First-principles data

Within r²SCAN+rVV10, a Cu-for-Mn substitution in Ga12Mn (Im-3) (on 1 of 4 sublattice sites) (remark: doubtful: it includes the strain energy of another functional's geometry) is found to have a substitution energy E_sub of 0.67 eV. A Hf-for-Cd substitution in As2Cd (I4122) (on 1 of 8 sublattice sites) was studied in MACE-MPA-0 (machine-learned potential), where its substitution energy E_sub equals 0.30 eV. Within PET-OMAD-S (machine-learned potential), an Au-for-Mo substitution (11-fold site) in Al8Mo3 (C2/m) (on 1 of 9 sublattice sites) is found to have a substitution energy E_sub of 0.48 eV. A S-for-Cl substitution in ClCsF2 (R-3m) (on 1 of 8 sublattice sites) was studied in HSE06 (remark: doubtful: it relaxed to a cell whose proportions differ from the given one's by over 8%), where its substitution energy E_sub equals 1.20 eV. Within PBEsol, a Cu-for-Au substitution in AuCa2Pd3Si4 (P-4m2) (on 1 of 4 sublattice sites) is found to have a substitution energy E_sub of 0.24 eV. Within r²SCAN+rVV10, Ni substituting for Ge in thortveitite-type Sc2Ge2O7 (C2/m) (1 in 8) is found to have a substitution energy E_sub of 5.04 eV. Within PBEsol, an Al-for-Ge substitution (site 8 of 9) in CGe9 (R3m) (on 1 of 36 sublattice sites) is found to have a substitution energy E_sub of 0.17 eV. Cl substituting for O (5-fold site) in LaVO3 (Pnma) (1 in 24) was studied in r2SCAN (remark: not the ground state), where its substitution energy E_sub equals 4.14 eV. An Al-for-Ge substitution (5-fold site) in Ge2Ni2Zr (P4/nmm) (on 1 of 16 sublattice sites) was studied in HSE06 (remark: doubtful: it relaxed to a cell whose proportions differ from the given one's by over 8%), where its substitution energy E_sub equals 0.27 eV. Within MACE-MPA-0 (machine-learned potential), Zr substituting for Ta (site 1 of 2) in Ta2MoAlN2 (P21/m) (1 in 8) is found to have a substitution energy E_sub of -1.03 eV. Y substituting for La in LaTiPO (P4/nmm) (1 in 8) was studied in WC (remark: doubtful: it includes the strain energy of another functional's geometry), where its substitution energy E_sub equals -0.04 eV. Cd substituting for Zn (12-fold site) in Mg7YZn5 (C2) (1 in 10) was studied in PBEsol, where its substitution energy E_sub equals -0.02 eV.